Calculated properties

| formula | method | remark | result |
|---|---|---|---|
| titanium lanthanum oxide glass (La/(Ti+La) = 0.45) | r²SCAN+rVV10 | a learned potential made the glass | density (d) 5.186 g/cm3; E 99.3 GPa; average cation CN 6.40; mean bond distance 2.236 Å; formation energy per atom (E<sub>form</sub>) -3.58 eV per atom |
| SiZrON glass (40.3 at.% Si, 2.1 at.% Zr, 2.9 at.% O and 54.7 at.% N) | r²SCAN+rVV10 | a learned potential made the glass | density (d) 3.190 g/cm3; E 237 GPa; average cation CN 4.09; mean bond distance 1.766 Å; formation energy per atom (E<sub>form</sub>) -1.18 eV per atom |
| SiBAlON glass (30.4 at.% Si, 4.4 at.% B, 2.2 at.% Al, 47.2 at.% O and 15.7 at.% N) | r²SCAN | a learned potential made the glass | DC dielectric constant 5.09 |
| amorphous Ge49Sb15Se36 | r²SCAN+rVV10 | a learned potential made the glass | density (d) 5.093 g/cm3; E 38.0 GPa; ⟨CN⟩ 3.17; mean bond distance 2.529 Å; formation energy per atom (E<sub>form</sub>) -0.0340 eV per atom |
| tantalum niobium bismuth oxide glass (Nb/(Ta+Nb+Bi) = 0.3, Bi/(Ta+Nb+Bi) = 0.2) | r²SCAN+rVV10 | a learned potential made the glass | density (d) 6.590 g/cm3; E 65.5 GPa; average cation CN 5.52; mean bond distance 2.029 Å; formation energy per atom (E<sub>form</sub>) -2.72 eV per atom |
| amorphous Si94Ca6 oxynitride with 50% N | r²SCAN+rVV10 | a learned potential made the glass | density (d) 2.753 g/cm3; E 153 GPa; average cation CN 4.10; mean bond distance 1.765 Å; formation energy per atom (E<sub>form</sub>) -1.94 eV per atom |
| amorphous Ta45Al35Y20 oxide | HSE | a learned potential made the glass | calculated band gap (tail states included) 4.97 eV |
| SiB<sub>3.6</sub>C<sub>12</sub>N<sub>3.4</sub> glass (density 3.048 g/cm³) | r²SCAN+rVV10 | a learned potential made the glass | E 486 GPa; ⟨CN⟩ 3.62; mean bond distance 1.553 Å; formation energy per atom (E<sub>form</sub>) 0.179 eV per atom; P 11 GPa |
| amorphous Hf81Al19 oxide | r²SCAN | a learned potential made the glass | DC dielectric constant 17.7 |
| Se-Ge-In glass (27 at.% Ge and 20 at.% In, balance Se) | r²SCAN+rVV10 | a learned potential made the glass | density (d) 5.201 g/cm3; E 32.8 GPa; ⟨CN⟩ 3.22; mean bond distance 2.598 Å; formation energy per atom (E<sub>form</sub>) -0.321 eV per atom |
| silicon potassium aluminum boron oxide glass (K/(Si+K+Al+B) = 0.28, Al/(Si+K+Al+B) = 0.16, B/(Si+K+Al+B) = 0.06) | r²SCAN | a learned potential made the glass | DC dielectric constant 5.55 |
| SiMgON glass (28 at.% Si, 15.1 at.% Mg, 28.4 at.% O and 28.4 at.% N) | r²SCAN+rVV10 | a learned potential made the glass | density (d) 2.866 g/cm3; E 155 GPa; average cation CN 4.28; mean bond distance 1.851 Å; formation energy per atom (E<sub>form</sub>) -2.02 eV per atom |
| hafnium lanthanum oxide glass (La/(Hf+La) = 0.39) | r²SCAN+rVV10 | a learned potential made the glass | density (d) 8.050 g/cm3; E 108 GPa; average cation CN 6.48; mean bond distance 2.264 Å; formation energy per atom (E<sub>form</sub>) -3.75 eV per atom |
| amorphous Hf50Ti31Ta19 oxide | r²SCAN with HSE06's shift | a learned potential made the glass | calculated optical band gap E<sub>g</sub> from the Tauc plot 4.28 eV; n at 633 nm 2.201 |
| Te-As-Ge glass (21 at.% As and 15 at.% Ge, balance Te) | r²SCAN with HSE06's shift | a learned potential made the glass; this method failed a lab check: Tauc gap, between like materials | calculated optical band gap E<sub>g</sub> from the Tauc plot 0.666 eV |
| Te-In-Ge-As glass (20 at.% In, 15 at.% Ge and 12 at.% As, balance Te) | r²SCAN | a learned potential made the glass | DC dielectric constant 22.6 |